{"formula": "AlMe3 adsorbed on bare zinc-blende ZnS(110)", "case": "undissociated, 0.82 molecules/nm²", "xc": "rev-vdW-DF2//r2SCAN+rVV10", "remark": "the same calculation in r2SCAN+rVV10 missed its lab check", "adsorption energy relative to ½ Al2Me6 [eV]": -0.47}
{"formula": "AlMe3 adsorbed on bare anatase TiO2(001)", "case": "undissociated, 0.78 molecules/nm²", "xc": "ωB97M-V//r2SCAN+rVV10", "remark": "not checked against measurements; the real surface's reconstruction is left out; at best metastable, as a reacted form is lower in r2SCAN+rVV10; a bond of the surface opens", "adsorption energy relative to ½ Al2Me6 [eV]": -1.98}
{"formula": "adsorbate-free GaN(10-10)", "case": "reaction GaCH3(g) → GaCH3* (adsorption of a growth species), surface supercell of 1.32 nm²", "xc": "RPBE//r2SCAN+rVV10", "remark": "not checked against measurements", "adsorption energy E_ads (negative if bound) [eV]": -1.78}
{"formula": "one He atom on free-standing graphene with a six-atom hole (one ring)", "xc": "rev-vdW-DF2 on r2SCAN+rVV10 geometries", "remark": "r2SCAN+rVV10 missed its lab check on the few such cases measured", "E(physisorbed system) − E(clean surface) − E(free adsorbate) [eV]": -0.018}